Q: What does DFT-r2SCAN give for a Ga atom (bonded to 5 O; to 6 O without the defect; 2.75 Å from the defect) at interstitial H (charge -1; as a hydroxyl; nearest metals Ga at 2.2 Å, Zn at 2.3 Å, Ga at 2.7 Å, Ga at 2.7 Å and In at 3.0 Å) in InGaZnO4 with an amorphous structure (remark: not checked against measurements; a learned potential made the glass; metals trap two of the electrons, and in HSE06 such forms are almost never as stable as charge +1; without the cell's charged background, about 0.2 eV higher per unit of positive charge; with the core hole its sign may differ)?
A: The Ga 1s binding energy shift without final-state effects, relative to the Ga average in the defect-free film is 0.11 eV and the change in the atom's initial-state Ga 1s binding energy on introducing the defect is 0.09 eV.